DFT results

Hg on Ge's site in diamond-cubic Ge (Fd-3m) (net spin 1 μB at charge -1 and 0 μB at charge -2) was studied in hybrid DFT (HSE06) (remark: such values missed their lab check), where its photoluminescence linewidth at 0 K for recombination of a conduction-band electron with the defect in charge state -1 equals 0.07 eV.
Within HISS, niobium incorporated on the hafnium sublattice (Nb_Hf) in baddeleyite-type HfO₂ (M_tot = 0 μ_B at q = +1, M_tot = 1 μ_B at q = 0) (remark: the host also self-traps holes; such values missed their lab check) is found to have an emission FWHM at 0 K for hole capture in charge state 0 of 0.59 eV.
Tin incorporated on the silicon sublattice (Sn_Si) in β-Si₃N₄ (M_tot = 0 μ_B at q = 0, M_tot = 1 μ_B at q = -1) was studied in DD-r2SCAN (remark: one charge is never the lowest (negative U); such values missed their lab check), where its emission FWHM at 0 K for hole capture in charge state -1 equals 0.59 eV.
Platinum incorporated on the silicon sublattice (Pt_Si) in alpha-quartz SiO₂ (M_tot = 1 μ_B at q = +1, M_tot = 2 μ_B at q = 0) was studied in hybrid DFT (HSE06) (remark: the spin is unsure; a lower electronic state was found; such values missed their lab check), where its photoluminescence linewidth at 0 K for recombination of a conduction-band electron with the defect in charge state +1 equals 0.59 eV.